Simulation summary

When Ti5CN4 (space group R-3m, no. 166) is calculated with r²SCAN, for its lowest face, the specific surface energy is 1.56 J/m^2 and the work function Φ is 2.99 eV.
We ran r²SCAN+rVV10 on ZrTa2C2 (space group Immm, no. 71) and found that its total magnetic moment per atom is 0.0 Bohr magnetons per atom.
We ran HSE on CdZn2S3 (space group Cc, no. 9) and found that its calculated energy band gap is 2.8 eV.
When LuScIr2 (space group P4/mmm, no. 123) is calculated with r²SCAN, from the Fermi surface, the mean free-carrier plasma frequency ωpl is 4.39 eV.